Q: What does HSE06 give for a neutral Ge vacancy (site 2 of 2) in Hf2Ge in P-62m (27-atom cell, Ge-rich) (remark: doubtful: it includes the strain energy of another functional's geometry)?
A: The formation energy is 4.2 eV.

Task: estimate the GGA-PBEsol result for the (100) surface of HoRu2Si2 in I4/mmm (4.1 Å film).
Answer: work function 4.3 eV

Task: estimate the WC result for the (001) surface of InP in P42/mnm (14.6 Å film) (remark: doubtful: it includes the strain energy of another functional's geometry).
Answer: surface energy 0.7 J/m²
In the lab, InP (F-43m) shows a surface energy of 0.86 J/m² ((110) face, fracture surface energy).

Q: What does LDA give for a neutral Ar interstitial in Ti10Al3Sb3 in P-62m (32-atom cell, from the pure elements) (remark: doubtful: it includes the strain energy of another functional's geometry)?
A: The formation energy is 3.0 eV.

Task: estimate the r²SCAN result for a neutral vacancy on the O sublattice (V_O) in a sheet of CaOCl (24-atom host supercell).
Answer: electron affinity 4.1 eV

Task: estimate the GGA-PBEsol result for a (100) film of FeCo2Pt (about 7 Å thick, with Cu for the outermost Fe).
Answer: work function 4.9 eV

Q: What does GGA-PBEsol give for Ru2AuAl3 in P4/mmm?
A: The volume is 14 Å³ per atom.

Task: estimate the HISS result for SnKF₃ in R-3.
Answer: computed band gap 5.3 eV

Task: estimate the GGA-PBEsol result for Ga₂ZnY₃ in P-3m1.
Answer: elastic constant C33 152.6 GPa, elastic constant C44 35.48 GPa, Poisson's ratio (Hill average) 0.263, longitudinal speed of sound in a polycrystal 4.607 km/s, transverse speed of sound in a polycrystal 2.612 km/s and elastic Debye temperature 309.3 K

Q: What does r²SCAN give for the (110) surface of Hf2MnRh in P4/mmm (4.5 Å film)?
A: The net magnetic moment is 0.6 μB per atom.

Task: estimate the LDA result for a (11-20) slab of In₄ScY₂La in R-3m (13.1 Å slab).
Answer: work function 3.7 eV

Q: What does GGA-PBEsol give for TiTa2Ru5Al2 in P4/mmm?
A: The bulk modulus is 239 GPa.

Task: estimate the SevenNet-l3i5 (machine-learned potential) result for a (100) slab of NiCa₂ in Cmcm (8.3 Å slab).
Answer: surface energy 0.5 J/m²

Q: What does r2SCAN+D3(BJ) give for In3GaSe4 in Pm?
A: The mean electron effective mass is 0.13 electron masses.

Task: estimate the r2SCAN+SOC result for Sn-site Pd (Pd_Sn) in A15 SnNb₃ in Pm-3n (1 of 8 replaced).
Answer: density of states within about 0.4 eV of the Fermi level 1.054 states/eV per atom

Q: What does HSE06 give for a (110) slab of CuPd₄ in I4/mmm (3.9 Å slab)?
A: The work function is 5.0 eV.

Q: What does HSE06 give for Ni-site Pt (Pt_Ni) (12-fold site) in Ni₅ZrSi in P4/mmm (1 of 20 replaced)?
A: The substitution energy is -1.1 eV.

Task: estimate the LDA result for a (0001) slab of SnGe in P6₃/mmc (H-terminated 14.1 Å slab) (remark: doubtful: the gap is so narrow that the bands may be crossed or inverted).
Answer: computed band gap 0.1 eV

Q: What does HSE03 give for V₂Ti₃CN₄ in I4mm?
A: The density of states within about 0.4 eV of the Fermi level is 0.398 states/eV per atom.

Task: estimate the HSE06 result for the (010) surface of MgSnZn2O4 in Cm (6.7 Å film).
Answer: electron affinity 2.0 eV

Task: estimate the r²SCAN result for Cu2HgGeS2Se2 in Fmm2 (remark: doubtful: the gap is so narrow that the bands may be inverted).
Answer: mean electron effective mass 0.07 electron masses

Task: estimate the GGA-PBEsol result for TiHoGe in P4/nmm.
Answer: net magnetic moment 1.2 μB per atom

Task: estimate the HSE12s result for a (11-20) slab of Al₄Pt₂Ti in R-3m (10.7 Å slab) (remark: doubtful: it includes the strain energy of another functional's geometry).
Answer: surface energy 1.7 J/m²

Task: estimate the GGA-PBEsol result for a (110) slab of Ti₃Ca₂O₈ in C2/m (5.2 Å slab).
Answer: surface energy 0.9 J/m²